{"formula": "gas-phase dissociative ionization e⁻ + SnMe3(OMe) → SnMe2(OMe) + CH3⁺ + 2 e⁻", "xc": "PBE0-D3(BJ)//ωB97X-D3(BJ)", "remark": "not checked against measurements", "thermochemical threshold energy at 0 K [eV]": 12.82}
{"formula": "4H-SiC", "sg": "P63mc", "case": "vacancy of Si next to interstitial H, 4H polytype, charge -1, C3v symmetry, local vibrational mode: the 3rd highest of 3, mostly of atoms other than the defect's H, in a phonon gap", "xc": "PBEsol at r²SCAN's lattice", "remark": "its lab check passed, but had no case like this; the ground state's spin is unsure", "harmonic wavenumber [cm-1]": 644}
{"formula": "bare molybdenum(110)", "case": "reaction C5H9O* → C4H9* + CO* at a full inhibitor layer of pivalic acid (bound by tBuCOOH → C5H9O* + O* + ½ H2; 2.6 per nm²), 1.54 nm² cell", "xc": "optB88-vdW//r²SCAN+rVV10", "remark": "r2SCAN+rVV10 missed its lab check on layers' densities and losses; the products may lie far above their lowest places", "reaction energy (to the adsorbed products) [eV]": 1.71}
{"formula": "the reaction Ta(CH3)Cl2* → Ta(CH3)Cl* + Cl* on Al-terminated Al3Ta(110)", "xc": "rev-vdW-DF2", "remark": "this method puts whole depositions too far uphill", "reaction energy (each species adsorbed separately) [eV]": 0.23}
{"formula": "(311) twin boundary in rutile TiO2", "xc": "r²SCAN", "remark": "not checked against measurements; may depend on the cell's size; the cut leaves faces that lie above the crystal's plain ones", "work of separation [J/m²]": 1.91}
{"formula": "Si28B24N54C8H10 model of amorphous SiBCN with 8 at.% hydrogen", "case": "one CH4 molecule, at one cell's lowest site, centred 3.06 Å from the nearest atom of the undisturbed glass, closest contact H to B 2.61 Å, at rest", "xc": "r²SCAN+rVV10", "remark": "the glass is a bond-switching model; bonds of the glass change; for the intact gas, which may also react with the glass; counted from a lower form of the glass", "harmonic wavenumber of the guest with the glass held still (7th highest mode) [cm-1]": 1310, "harmonic wavenumber of the guest with the glass held still (8th highest mode) [cm-1]": 1300, "harmonic wavenumber of the guest with the glass held still (9th highest mode) [cm-1]": 1290, "harmonic wavenumber of the guest with the glass held still (10th highest mode) [cm-1]": 290, "harmonic wavenumber of the guest with the glass held still (11th highest mode) [cm-1]": 210, "harmonic wavenumber of the guest with the glass held still (12th highest mode) [cm-1]": 170}
{"formula": "amorphous In-Zn oxide (In:Zn = 1:2)", "case": "O atom (neighbours Zn at 2.03 Å (which has 5 O), In at 2.09 Å (3 O), In at 2.11 Å (5 O), Zn at 2.14 Å (4 O); 2.93 Å from the defect) at an O vacancy (charge 0; the missing O was bonded to 3 In and 1 Zn; nearest metals In at 1.2 Å, Zn at 2.1 Å, In at 2.3 Å, In at 3.1 Å and In at 3.2 Å)", "xc": "r²SCAN ΔSCF", "remark": "not checked against measurements; a learned potential made the glass; the structure isn't a minimum in HSE06", "core-level O 1s binding-energy shift (relative to its element's mean in the defect-free film) [eV]": -0.36}
{"formula": "α-cristobalite SiO2(101) with 4.9 single silanols per nm²", "case": "surface O atom (bonded to H and Si, and to Mo of the adsorbate; donating an H bond to O; 0.3 Å below the adsorbate-free surface's top heavy atom) beside intact adsorbed MoOCl4, coverage 0.61 per nm²", "xc": "r²SCAN on r²SCAN+rVV10 geometries", "Bader charge of O (ground state) [e]": -1.50, "Bader charge of O (with the core hole, counting its charge) [e]": -1.07}
{"formula": "atomic O on beta-Si3N4(10-10) with 4.5 NH2/nm² and 4.5 NH/nm²", "case": "coverage 0.76 per nm²", "xc": "r²SCAN+rVV10", "remark": "at best metastable, as a reacted form is lower in r2SCAN+rVV10; a bond of the surface opens", "deformation energy of the surface [eV]": 2.66, "interaction energy of the deformed adsorbate and surface [eV]": -5.51, "nonlocal dispersion term of the adsorption energy [eV]": -0.09, "zero-point energy change on adsorption [eV]": 0.10, "highest harmonic wavenumber of the adsorbate [cm-1]": 952}
{"formula": "gas-phase reaction GeCl3(NCO) → GeCl3 + NCO", "xc": "a collision-limit estimate on CCSD(T)//PBE0-D3(BJ)", "remark": "not checked against measurements", "log10 of an upper bound on the high-pressure rate constant in s⁻¹ (200 °C)": -24.4, "log10 of an upper bound on the high-pressure rate constant in s⁻¹ (300 °C)": -16.9, "log10 of an upper bound on the high-pressure rate constant in s⁻¹ (400 °C)": -11.7}
{"formula": "HF2⁻-induced rupture of the Ge–O linkage of GeH3-OH in aqueous medium", "case": "3 further explicit waters, etchant at 1 mol/L, associative path", "xc": "r²SCAN-D4/SMD//B3LYP-D4", "remark": "this method missed its lab check; the change with temperature is unreliable; rough, as its top isn't a saddle", "log10 of the Eyring rate per bond in s⁻¹ (80 °C, 1 mol/L of etchant)": 3.5}
{"formula": "a free-standing (011) film of 8 cation layers cut from polar orthorhombic (Pca21) HfO2", "case": "polar axis c, with 2 × (OH⁻ added on the positive face and H⁺ added on the negative face) per 37 Å² cell", "xc": "r²SCAN+rVV10", "remark": "not checked against measurements; includes the effect of the field from its faces' net charge; it may have no barrier to the lower form; only metastable", "excess energy per surface area (mean of both faces, relative to the crystal and free H2O at 0 K) [J/m²]": 1.290, "energy relative to the bulk monoclinic (P21/c) phase and free H2O at 0 K [meV per cation]": 418.6, "energy above the lowest structure found for this film [meV per cation]": 30}
{"formula": "indium phosphide InP", "case": "H in an interstitial position, charge -1, no free-carrier scattering, 1e20 defects/cm³", "xc": "r²SCAN + T-matrix and Boltzmann transport", "remark": "this method missed its lab check on dopants that give free carriers; the defect's scattering is probably a little low; rough, as an atom is too loosely held to be harmonic", "lattice thermal conductivity at 200 K [W/(m K)]": 24.0, "lattice thermal conductivity at 400 K [W/(m K)]": 16.1, "lattice thermal conductivity at 600 K [W/(m K)]": 11.8}
{"formula": "P_Si in NbSi2(10-12) (Si termination, depth 1.9 Å)", "xc": "RPBE on rescaled rev-vdW-DF2 geometries", "remark": "the same calculation in rev-vdW-DF2 missed its lab check on pure metals", "substitution energy (P taken from gaseous PH3 minus 3/2 H2, Si returned to solid Si) [eV]": -0.20, "segregation energy (from the like site 4.1 Å deep, negative if this site is favored) [eV]": -0.19}
{"formula": "InMe3 adsorbed on bare β-Mo2N(001)", "case": "coverage 0.69 per nm², intact", "xc": "r²SCAN+rVV10", "remark": "the surface is metastable, as it has a lower form; at best metastable, as a reacted form is lower in r2SCAN+rVV10", "net Bader charge on the adsorbate [e]": -0.46, "work function change on adsorption [eV]": -0.21}
{"formula": "Ir", "sg": "Fm-3m", "case": "substitutional Pt on the Ir site at the (111) intrinsic stacking fault", "xc": "r²SCAN", "remark": "this method missed its lab check", "change in the fault energy per 1% of sites (estimated for a dilute random solution) [mJ/m²]": 0.1}